DFT results

## Y6Fe4AgAu in I4/mmm
MACE-MPA-0 (machine-learned potential) results
incompressibility: 49 GPa

## Y3MnAl3Pb2 in P-62m
MACE-MPA-0 (machine-learned potential) results
incompressibility: 69 GPa

## SrPdF6 in R-3
PBEsol results
incompressibility: 16 GPa

## SnSeTe in C2/m
rVV10 results
incompressibility: 44 GPa

## NbSTe in F-43m
SevenNet-0 (machine-learned potential) results
remark: doubtful: the cell is unstable against strain in DFT
incompressibility: 36 GPa

## B2 VRu in Pm-3m, started as CsCl type
LDA results
incompressibility: 287 GPa

## Pb2SiGe2 in R3m
PET-OMat-S (machine-learned potential) results
incompressibility: 40 GPa

## VNi7 in P-6m2
SevenNet-l3i5 (machine-learned potential) results
incompressibility: 229 GPa

## Fe2Pd8Ni in C2/m
EAM (force field) results
incompressibility: 191 GPa

## Pt2Co4Pd in R3m
MACE-MPA-0 (machine-learned potential) results
incompressibility: 206 GPa

## Ga5AlP4Sb2 in Pmm2
PET-OMat-S (machine-learned potential) results
incompressibility: 62 GPa

## BaCeCo2O6 in P4/mmm
SevenNet-l3i5 (machine-learned potential) results
incompressibility: 62 GPa

## RbLiGeF6 in P312
PET-MAD-S 1.6 (machine-learned potential) results
incompressibility: 31 GPa

## MgCoGa in P4/nmm
r2SCAN results
incompressibility: 82 GPa

## C6H18B3Cl6N3Ge3 in R3c
r2SCAN+D3(BJ) results
incompressibility: 11 GPa

## HfTiNi2Ge4 in P4mm
HSE06 results
incompressibility: 132 GPa

## CuInTe2 in I-42d
r2SCAN results
incompressibility: 49 GPa
observed: bulk modulus 36 GPa (chalcopyrite)

## Ag2CuSiSe4 in I-42m
PBEsol results
incompressibility: 68 GPa

## LiAg4Zn4 in I4/mmm
MACE-MPA-0 (machine-learned potential) results
incompressibility: 70 GPa

## Pu2Au2In in P4/mbm
PBEsol results
remark: not the ground state
incompressibility: 84 GPa

## LaAsS4 in I4_1/a
PBEsol results
incompressibility: 65 GPa

## In3AlP2Sb2 in P-4m2
MACE-MPA-0 (machine-learned potential) results
incompressibility: 56 GPa

## Co3Pt2Ni3 in R3m
EAM (force field) results
incompressibility: 183 GPa

## Hf2Mn in I4/mmm
vdW-DF-cx results
incompressibility: 142 GPa